Computed values

molybdenum ditelluride, sheet, biaxially strained in plane by +1%
functional: rev-vdW-DF2
electron affinity: 4.09 eV